Formula  Space group  Case  Functional  Result  experiment
cubic Ga  Fm-3m, No. 225  -  PBEsol  computed band gap 0.00 eV  Ga (Cmce): band gap = 0 eV (a metal, no gap)
tetragonal intermetallic Ta8Tc  I4/mmm, No. 139  -  r2SCAN+rVV10  volume 17.4 Å^3/atom  -
orthorhombic Sr3As4 (strontium arsenide)  Fdd2, No. 43  -  r2SCAN+rVV10  crystallographic density D_x 4.72 g/cm3; decomposition energy (negative if stable) -12 meV per atom; cohesion energy 3.74 eV/atom  -
hexagonal ordered InSe0.5S0.5  P-6m2, No. 187  -  r2SCAN+rVV10  volume 27.9 Å^3/atom  -
FeRh3Al4  P4/mmm  (103) surface  r2SCAN  E_surf 2.18 J m-2  -
CdI2-type Te2Ti  -  -  Meep, on r2SCAN  WGP extinction ratio at 248 nm 22.3 dB; WGP transmission T (λ = 248 nm) 44 %  -
rhombohedral CdIn4P4S  R3m, No. 160  -  r2SCAN  computed band gap 0.91 eV  -
rhombohedral intermetallic Rh3Zn4  R-3, No. 148  -  r2SCAN with the coupling to phonons  electronic heat capacity coefficient calculated with r2SCAN, after any correction for spin-orbit interaction 7.82 mJ/(mol K²)  -
cubic ordered Hf0.5Zr0.5Os  Fm-3m, No. 225  -  derived from Eliashberg theory (on r2SCAN's linear response, with PBEsol's spin-orbit correction)  defect-free depairing current density j_dp 0.00 MA/cm²  -
Heusler CrGeRu2  -  -  r2SCAN  bulk modulus B 252 GPa  -
monoclinic Na2ZnPtO4 (sodium zinc platinum oxide)  P2/m, No. 10  -  HSE06  largest eigenvalue of the κ_l tensor at 300 K (HSE06 + BTE) 15.16 W/(m·K); increase in lattice thermal conductivity on isotopic purification at 300 K (HSE06) 1.1 %  -
trigonal CaLa2C (calcium lanthanum carbide)  P-3m1, No. 164  (10-12) slab  r2SCAN  E_surf 0.58 J m-2  -
hexagonal AcN (actinium nitride)  P6_3mc, No. 186  -  strained cells' stresses (r2SCAN+rVV10)  longitudinal modulus C_L as entered in AMSET 103 GPa  -
kagome-staircase Ni3O8V2  -  (130) slab  r2SCAN+U+rVV10  E_surf 1.39 J m-2  -
monoclinic CdCu2GeS2Te2  C2, No. 5  -  HSEsol  computed band gap 1.14 eV  -
triclinic Na3LiWO5 (sodium lithium tungsten oxide)  P-1, No. 2  (011) slab  r2SCAN  E_surf 0.62 J m-2  -